Simulation summary

compound; symmetry; system; functional; magnetic moment per atom [μB/atom]
FeNi2Se4; C2/m; UUD spin structure; HSE06; 0.03